First-principles data

formula; space group; case; functional; remark; result
rhombohedral H4MnAs3NS6; R3; -; DFT (r2SCAN); -; "hole mass (harmonic mean over directions) 1.907 m_e; largest spin moment on one atom 4.441 μB"
tetragonal AlCrY2O6; P4/mmm; -; r2SCAN+rVV10; not the ground state; "hole mass (harmonic mean over directions) 1.545 m_e; largest spin moment on one atom 2.391 μB"
CsRb2Au3Sb2; R-3m; -; PBEsol+D3; doubtful; hole mass (harmonic mean over directions) 0.428 m_e
p-chloranil (C6Cl4O2); -; external pressure of 4.5 GPa; HLE16; -; hole mass (harmonic mean over directions) 2.360 m_e
cubic BiAgCs2Br6; Fm-3m; +2.4% equibiaxial strain in (001); SCAN; -; "hole mass (harmonic mean over directions) 0.344 m_e; energy relative to the unstrained cell 5.104 meV/atom; mean in-plane stress, positive in tension 0.934 GPa"
Ca3Cu2Cd2P4; P-3m1; -; DFT-PBEsol; doubtful: the gap is so narrow that the bands may be inverted; hole mass (harmonic mean over directions) 0.160 m_e
rhombohedral BaLi4As2; R-3m; -; DFT (r2SCAN); -; hole mass (harmonic mean over directions) 0.436 m_e
orthorhombic CSe2; Cmce; external pressure of 4 GPa; r2SCAN+D3(BJ); doubtful; hole mass (harmonic mean over directions) 0.409 m_e
C10H4O2S4; P-1; -; rVV10; doubtful; hole mass (harmonic mean over directions) 3.042 m_e
monoclinic C10H8As3O6V; C2; -; r2SCAN+D3(BJ)-ATM; doubtful; hole mass (harmonic mean over directions) 4.254 m_e
rhombohedral AlLuH6; R-3m; -; r2SCAN+D4; doubtful; hole mass (harmonic mean over directions) 0.463 m_e
cubic NpCs2I6; Fm-3m; -; DFT (r2SCAN); doubtful; hole mass (harmonic mean over directions) 1.948 m_e